Computed values

a-InGaZnO₄ model prepared by cooling at 3 K/ps, In atom (bonded to 5 O at 2.02 to 2.26 Å) (the higher in coupling of 2 such), defect-free quenched configuration #5 / r2SCAN meta-GGA (remark: such values missed their lab check, which had only other elements; a learned potential made the glass; the sign means little, as η is near 1) / ¹¹⁵In nuclear quadrupole coupling constant (C_Q) 193 MHz / asymmetry parameter of the nuclear quadrupole interaction 0.96